## tetragonal Ta₄NbW₁₁ [P4̄m2], Hf_W (site 2 of 7), x_Hf = 4.55%
optPBE-vdW results
DOS near EF (about ±0.4 eV): 0.544 states/eV per atom